Compound; Space group; Functional; Atomic volume [Å3/atom]
MgZnGe2As4; Pc, No. 7; SG4; 23.4